## orthorhombic NiSi (001) surface [No. 62], 5.6 Å thick
RPBE results
work function Φ: 4.09 eV
expt.: NiSi (Pnma): work function 4.84 eV (approximate value)

## NbSi3C4 (11-20) surface [No. 156], 6.3 Å thick
DFT (PBEsol) results
γ_surf: 2.30 J/m2

## HfSnO4 [I41/a]
DFT (PBE) results
enthalpy of formation: -2.46 eV atom⁻¹

## Ag5Cl3Br2 [Immm]
PET-OMAD-S (machine-learned potential) results
Voigt–Reuss–Hill shear modulus: 8.81 GPa
modulus of elasticity (Hill average): 25.07 GPa
largest normal-mode wavenumber at the simulation cell's Brillouin-zone center: 176.9 1/cm
Poisson's ratio νH in the Hill approximation: 0.423
polycrystalline longitudinal elastic wave velocity vl: 3.244 km s⁻¹
speed of sound (shear waves, polycrystal): 1.183 km s⁻¹